Calculated properties

hexagonal-phase La₂O₃(0001) hydroxylated to 10.0 OH groups/nm², reaction O-H* + MoCl5 → O-MoCl4* + HCl at a full inhibitor layer of aniline (bound by aniline + OH* → C6H6N* + H2O; 3.3 per nm²), less one molecule per cell,, lateral cell area: 1.20 nm² by rev-vdW-DF2//r²SCAN+rVV10 (remark: not checked against measurements; from a constrained structure, not a true saddle; the slab has a lower form; the surface has many forms, and lower ones may exist; the true top may be higher) => TS energy relative to separated reactants -1.56 eV, change in transition-state energy on inhibition, inhibited minus uninhibited, most favourable site on each surface 1.73 eV